First-principles data

InZnCl₃ (R3m, no. 160) by r²SCAN → ρ_calc 4.03 g/cm^3, cohesive energy of the solid 2.71 eV per atom